{"formula": "Pd2CoSi6", "sg": "P-3m1, no. 164", "xc": "RPBE", "mean density of states in a window of roughly ±0.2 eV centred on E_F [states/eV per atom]": 0.200}
{"formula": "Ce2InO2", "sg": "I4/mmm", "xc": "DFT (PBE)", "mean density of states in a window of roughly ±0.2 eV centred on E_F [states/eV per atom]": 1.347}
{"formula": "L12 HfAl3", "sg": "Pm-3m", "xc": "DFT (PBE)", "mean density of states in a window of roughly ±0.2 eV centred on E_F [states/eV per atom]": 0.455, "VRH shear modulus G [GPa]": 63.13, "aggregate Young's modulus Y (VRH) [GPa]": 157.5, "elastic stiffness constant C11 [GPa]": 175.4, "elastic stiffness constant C12 [GPa]": 68.42, "elastic stiffness constant C44 [GPa]": 70.51}
{"formula": "TiPdTe2S2", "sg": "P2/m", "xc": "AM05", "mean density of states in a window of roughly ±0.2 eV centred on E_F [states/eV per atom]": 0.495}
{"formula": "Pb2SnHgTe4", "sg": "P4/mmm", "case": "+3% biaxial strain in the (110) plane", "xc": "DFT (PBEsol)", "mean density of states in a window of roughly ±0.2 eV centred on E_F [states/eV per atom]": 0.328, "strain energy per atom [meV/atom]": 17.93, "mean in-plane stress σ_∥ (positive = tensile) [GPa]": 2.724}
{"formula": "Al4Ba", "sg": "I4/mmm, no. 139", "case": "+1.5% isotropic strain within the (001) plane", "xc": "DFT (PBE)", "mean density of states in a window of roughly ±0.2 eV centred on E_F [states/eV per atom]": 0.277, "strain energy per atom [meV/atom]": 3.199, "mean in-plane stress σ_∥ (positive = tensile) [GPa]": 1.375}
{"formula": "Nb", "case": "at 4 GPa", "xc": "DFT (r2SCAN)", "mean density of states in a window of roughly ±0.2 eV centred on E_F [states/eV per atom]": 1.416, "mean Fermi speed [10⁵ m/s]": 5.984}
{"formula": "MoP", "sg": "P63/mmc, no. 194", "xc": "DFT (PBEsol)", "mean density of states in a window of roughly ±0.2 eV centred on E_F [states/eV per atom]": 0.975, "relative energy E_rel vs. the WC-type polymorph [meV/atom]": 675.7}
{"formula": "Mn2CoCuSb2", "sg": "R3m", "xc": "SCAN", "mean density of states in a window of roughly ±0.2 eV centred on E_F [states/eV per atom]": 0.325, "spin polarization near the Fermi level [%]": 69.32, "largest single-site spin moment (m_max) [μB]": 4.032}
{"formula": "D022 Al3Ti", "case": "at 4.5 GPa", "xc": "DFT (PBE)", "mean density of states in a window of roughly ±0.2 eV centred on E_F [states/eV per atom]": 0.417, "mean Fermi speed [10⁵ m/s]": 4.727}
{"formula": "rutile NbO2", "case": "at 8 GPa", "xc": "PW91", "mean density of states in a window of roughly ±0.2 eV centred on E_F [states/eV per atom]": 0.462}
{"formula": "Nb2Ti3N5", "sg": "Immm, no. 71", "xc": "DFT (PBEsol)", "mean density of states in a window of roughly ±0.2 eV centred on E_F [states/eV per atom]": 0.443}
{"formula": "Cu3Mg", "sg": "P-3m1", "case": "at 2 GPa", "xc": "DFT-LDA", "mean density of states in a window of roughly ±0.2 eV centred on E_F [states/eV per atom]": 0.287, "mean Fermi speed [10⁵ m/s]": 9.721}
{"formula": "Ti3HfSi3Ge", "sg": "Pm, no. 6", "case": "under uniaxial strain of +2% in the [001] direction", "xc": "DFT (r2SCAN)", "mean density of states in a window of roughly ±0.2 eV centred on E_F [states/eV per atom]": 0.293}
{"formula": "Nb3Rh", "sg": "Pm-3n", "xc": "DFT (PBE)", "mean density of states in a window of roughly ±0.2 eV centred on E_F [states/eV per atom]": 0.778}
{"formula": "InHfBaSi2", "sg": "Cmmm, no. 65", "xc": "DFT (r2SCAN)", "mean density of states in a window of roughly ±0.2 eV centred on E_F [states/eV per atom]": 0.346}
{"formula": "RuTiP", "sg": "P-62m, no. 189", "xc": "revPBE", "mean density of states in a window of roughly ±0.2 eV centred on E_F [states/eV per atom]": 0.771}
{"formula": "WMoIrAg", "sg": "Pmm2", "case": "on the lattice of WMoIrCu", "xc": "DFT (PBEsol)", "mean density of states in a window of roughly ±0.2 eV centred on E_F [states/eV per atom]": 0.636, "mean Fermi speed [10⁵ m/s]": 4.150, "Drude plasma energy ħω_p averaged over directions [eV]": 4.981, "mean ρ_0 × λ over crystal directions [10⁻¹⁶ Ω m²]": 9.439}
{"formula": "ZnSiP2", "sg": "P3m1, no. 156", "xc": "r2SCAN+rVV10", "mean density of states in a window of roughly ±0.2 eV centred on E_F [states/eV per atom]": 0.168, "mean Fermi speed [10⁵ m/s]": 3.388}
{"formula": "AlIr", "sg": "P3m1, no. 156", "case": "-1% isotropic strain within the (0001) plane", "xc": "DFT (r2SCAN)", "mean density of states in a window of roughly ±0.2 eV centred on E_F [states/eV per atom]": 0.489}
{"formula": "ZrHfBa2P4", "sg": "P4mm, no. 99", "case": "-1% isotropic strain within the (001) plane", "xc": "DFT (PBEsol)", "mean density of states in a window of roughly ±0.2 eV centred on E_F [states/eV per atom]": 0.058, "strain energy per atom [meV/atom]": 2.683, "mean in-plane stress σ_∥ (positive = tensile) [GPa]": -1.536}
{"formula": "TiHfGe2", "sg": "Cmmm, no. 65", "case": "(100) in-plane biaxial strain of +2.25%, no out-of-plane cell relaxation", "xc": "PW91", "mean density of states in a window of roughly ±0.2 eV centred on E_F [states/eV per atom]": 0.468}
{"formula": "NbTaC2", "sg": "P4/mmm, no. 123", "case": "-1% isotropic strain within the (110) plane", "xc": "DFT (r2SCAN)", "mean density of states in a window of roughly ±0.2 eV centred on E_F [states/eV per atom]": 0.316, "mean Fermi speed [10⁵ m/s]": 9.167}
{"formula": "TiPtSe4", "sg": "P-3m1", "case": "-2% biaxial strain in the (0001) plane", "xc": "rev-vdW-DF2", "mean density of states in a window of roughly ±0.2 eV centred on E_F [states/eV per atom]": 0.284, "strain energy per atom [meV/atom]": 7.611, "mean in-plane stress σ_∥ (positive = tensile) [GPa]": -2.806}
{"formula": "SnReTe4", "sg": "P3m1", "xc": "DFT-LDA", "mean density of states in a window of roughly ±0.2 eV centred on E_F [states/eV per atom]": 0.855}
{"formula": "W2NbTa2C5", "sg": "R-3m, no. 166", "xc": "DFT (PBEsol)", "mean density of states in a window of roughly ±0.2 eV centred on E_F [states/eV per atom]": 0.323}
{"formula": "TaTiVC3", "sg": "I4mm, no. 107", "case": "-1.6% isotropic strain within the (001) plane", "xc": "DFT (PBEsol)", "mean density of states in a window of roughly ±0.2 eV centred on E_F [states/eV per atom]": 0.424, "strain energy per atom [meV/atom]": 12.86, "mean in-plane stress σ_∥ (positive = tensile) [GPa]": -13.30}
{"formula": "Nb3VN4", "sg": "R-3m, no. 166", "xc": "DFT (PBEsol)", "mean density of states in a window of roughly ±0.2 eV centred on E_F [states/eV per atom]": 0.583}
{"formula": "SrCaRu2O6", "sg": "I-42m", "case": "-0.8% biaxial strain in the (001) plane", "xc": "DFT (r2SCAN)", "remark": "doubtful: the average over energy may be far from the value at the Fermi level itself, and can even change the other way", "mean density of states in a window of roughly ±0.2 eV centred on E_F [states/eV per atom]": 0.266}
{"formula": "NbTaS5", "sg": "I4mm, no. 107", "xc": "DFT (r2SCAN)", "mean density of states in a window of roughly ±0.2 eV centred on E_F [states/eV per atom]": 0.418}
{"formula": "ZrPdAuIn", "sg": "P4mm", "case": "on the lattice of ZrNiAuIn", "xc": "DFT (PBEsol)", "mean density of states in a window of roughly ±0.2 eV centred on E_F [states/eV per atom]": 0.550, "mean Fermi speed [10⁵ m/s]": 4.512}
{"formula": "ZrHfN", "sg": "Cmmm, no. 65", "case": "under uniaxial strain of -2% in the [010] direction", "xc": "DFT (r2SCAN)", "mean density of states in a window of roughly ±0.2 eV centred on E_F [states/eV per atom]": 0.408, "strain energy per atom [meV/atom]": 6.200, "uniaxial stress (+ tensile, − compressive) [GPa]": -6.455}